Simulation summary

According to PBEsol, the neutral point defect V(In) (site 3 of 3) in Ga2In5P7 [Cm, no. 8] (28-atom supercell) has a mean outward relaxation of the nearest neighbours around the defect of -0.473 Å and a largest displacement of a host atom of 0.763 Å.

According to PBEsol, the neutral point defect Ge(Si) (site 5 of 5) in CGe6Si5 [P3m1, no. 156] (36-atom supercell) has a mean outward relaxation of the nearest neighbours around the defect of 0.036 Å and a largest displacement of a host atom of 0.044 Å.

According to PBEsol, the neutral point defect Gd(Li) in GdLiSe2 [R-3m, no. 166] (28-atom supercell) has a mean outward relaxation of the nearest neighbours around the defect of 0.024 Å and a largest displacement of a host atom of 0.096 Å.

According to PBEsol, a neutral Li vacancy in Li2VO2 [C2/m] (30-atom cell) (remark: doubtful: the cells may differ in a second way, such as a distortion that only some of them made, so their differences needn't come from the stated change) has a mean outward relaxation of the nearest neighbours around the defect of -0.050 Å and a largest displacement of a host atom of 0.328 Å.

At the r2SCAN level, the neutral point defect V(Hf) (site 1 of 2) in Hf3N4Zr [Pmmm, no. 47] (32-atom supercell) shows a mean outward relaxation of the nearest neighbours around the defect of 0.075 Å and a largest displacement of a host atom of 0.081 Å.

According to PBE+D3(BJ), the neutral point defect V(S) (site 3 of 4) in Mo3NbS8 [P-6m2, no. 187] (36-atom supercell) has a mean outward relaxation of the nearest neighbours around the defect of 0.010 Å and a largest displacement of a host atom of 0.072 Å.

According to PBEsol, the neutral point defect V(Zr) in C2HfZr [R-3m, no. 166] (28-atom supercell) has a mean outward relaxation of the nearest neighbours around the defect of 0.105 Å and a largest displacement of a host atom of 0.105 Å.

According to PBE+D3(BJ), the neutral point defect V(Hf) (site 4 of 4) in Hf4S2Se3Te3 [P3m1, no. 156] (36-atom supercell) has a mean outward relaxation of the nearest neighbours around the defect of 0.069 Å and a largest displacement of a host atom of 0.858 Å.

At the PBEsol level, the neutral point defect V(W) in GeSiW [I4mm, no. 107] (27-atom supercell) shows a mean outward relaxation of the nearest neighbours around the defect of -0.026 Å and a largest displacement of a host atom of 0.096 Å.

According to r2SCAN, the neutral point defect Si(C) (next to 4 V) in C2SiV [P3m1, no. 156] (32-atom supercell) has a mean outward relaxation of the nearest neighbours around the defect of 0.334 Å and a largest displacement of a host atom of 0.702 Å.

According to PBE, the neutral point defect V(Sb) (site 1 of 3) in Al3AsSb2 [P-4m2, no. 115] (24-atom supercell) has a mean outward relaxation of the nearest neighbours around the defect of -0.268 Å and a largest displacement of a host atom of 1.103 Å.

At the PBE level, the neutral point defect V(Si) in GeRu2Si [P2_1, no. 4] (32-atom supercell) shows a mean outward relaxation of the nearest neighbours around the defect of -0.035 Å and a largest displacement of a host atom of 0.135 Å.

At the PBE level, the neutral point defect V(Ge) (site 1 of 2) in R8 Ge (32-atom supercell) shows a mean outward relaxation of the nearest neighbours around the defect of -0.031 Å and a largest displacement of a host atom of 0.735 Å.

According to PBE+D3(BJ), the neutral point defect V(S) (site 1 of 4) in NbS8Ta3 [C2/m, no. 12] (24-atom supercell) has a mean outward relaxation of the nearest neighbours around the defect of -0.050 Å and a largest displacement of a host atom of 0.087 Å.

According to PBE, the neutral point defect V(N) (next to 2 Ta and 4 W) in N2TaW [Imm2, no. 44] (32-atom supercell) has a mean outward relaxation of the nearest neighbours around the defect of -0.023 Å and a largest displacement of a host atom of 0.050 Å.

At the PBEsol level, the neutral point defect v(Ta) in MnTa2V3 [R-3m, no. 166] (24-atom supercell) shows a mean outward relaxation of the nearest neighbours around the defect of -0.007 Å and a largest displacement of a host atom of 0.074 Å.

According to PBE, the neutral point defect V(Si) (site 3 of 4) in GeSi [P1, no. 1] (32-atom supercell) has a mean outward relaxation of the nearest neighbours around the defect of -0.329 Å and a largest displacement of a host atom of 0.495 Å.

At the PBE+D3(BJ) level, the neutral point defect V(Se) (site 1 of 4) in Mo3Se8W [P-6m2, no. 187] (36-atom supercell) shows a mean outward relaxation of the nearest neighbours around the defect of -0.078 Å and a largest displacement of a host atom of 0.088 Å.

At the PBE level, the neutral point defect V(Si) (site 1 of 2) in R8 Si (32-atom supercell) shows a mean outward relaxation of the nearest neighbours around the defect of 0.116 Å and a largest displacement of a host atom of 0.702 Å.

At the rVV10 level, the neutral point defect V(Ga) (site 1 of 4) in Ga4Se3Te [P3m1, no. 156] (32-atom supercell) shows a mean outward relaxation of the nearest neighbours around the defect of -0.397 Å and a largest displacement of a host atom of 0.779 Å.

At the PBE level, a neutral Se-on-In antisite in chalcopyrite CuInSe2 [I-42d] (32-atom cell) shows a mean outward relaxation of the nearest neighbours around the defect of 0.072 Å and a largest displacement of a host atom of 0.147 Å.

According to PBE, the neutral point defect V(Cu) (11-fold site) in AgAl5Cu4 [C2/m, no. 12] (30-atom supercell) has a mean outward relaxation of the nearest neighbours around the defect of -0.053 Å and a largest displacement of a host atom of 0.263 Å.

According to PBE, the neutral point defect Sb(In) in InNi2O6Sb [R3, no. 146] (40-atom supercell) (remark: not the ground state) has a mean outward relaxation of the nearest neighbours around the defect of 0.040 Å and a largest displacement of a host atom of 0.047 Å.

At the r2SCAN level, the neutral point defect V(Zr) in Ba2O6TiZr [Fm-3m, no. 225] (40-atom supercell) shows a mean outward relaxation of the nearest neighbours around the defect of 0.116 Å and a largest displacement of a host atom of 0.117 Å.